Calculations on W2Mo3S9Se (space group Cm) with PET-OMat-S+D3(BJ) (machine-learned potential) yield an E_f of -0.95 eV atom⁻¹.

With HSE, we obtain for ZnInF6 (space group R-3) (remark: doubtful: it includes the strain energy of another functional's geometry) an E_f of -2.03 eV atom⁻¹.

With SevenNet-l3i5 (machine-learned potential), we obtain for LaRhPdSi2 (space group I-4m2) an E_f of -0.97 eV atom⁻¹.

Calculations on Ta2Nb2As7P (space group P1) with SCAN (remark: doubtful: it includes the strain energy of another functional's geometry) yield an E_f of -0.56 eV atom⁻¹.